clean (100) facet of the cubic polymorph of TaN (distorted structure), surface N atom (bonded to 5 Ta, and to Co of the adsorbate; 0.5 Å below the adsorbate-free surface's top heavy atom) beside intact adsorbed CoCp2, surface coverage 0.65 nm⁻² / r2SCAN+rVV10 (remark: the thin slab distorts; the surface is metastable, as it has a lower form; partly dissociated, with a bond stretched by over 18%) / minimum N–Ta bond length: 2.18 Å / maximum N–Ta bond length: 2.31 Å / r(N_surf–Co_ads): 1.98 Å